Task: estimate the PET-OMat, by classical dynamics result for KTi2VO6 (potassium titanium vanadium oxide) (C2/m) (element: K, temperature: 600, vacancies: 2) (remark: an upper limit).
Answer: log₁₀ D*(K) (value or upper bound, 600 K, 2% K vacancies, uMLIP MD) -4.15 cm²/s and log10 partial ionic conductivity of potassium at 600 K with 2% of K sites unoccupied (MD with a universal ML force field, value or upper bound) 1.16 S/cm